Calculated properties

| Compound | Case | Theory | Smallest interatomic distance between non-bonded adsorbate O and surface Co atoms [Å] | Largest change in carbon-oxygen bond length on adsorption [Å] | Largest change in oxygen-hydrogen bond length on adsorption [Å] | Largest change in carbon-hydrogen bond length on adsorption [Å] |
|---|---|---|---|---|---|---|
| MeOH adsorbed on Co(0001), with a full layer of H in fcc hollows | adsorbed as the whole molecule, 1.19 per square nanometre | r2SCAN+rVV10 | 3.13 | 0.002 | 0.002 | 0.001 |